Simulation summary

| Crystal | Symmetry | Method | Average nearest-neighbor distance at the 6-coordinate Nb site [Å] |
|---|---|---|---|
| TiSn₂NbSe₃S₅ | Pm, monoclinic | r²SCAN+D3(BJ) | 2.528 |
| NbSn3S2Se6 | P2/m | rev-vdW-DF2 | 2.622 |
| Mg₂NbO₃ | C2/m, monoclinic | r²SCAN | 2.244 |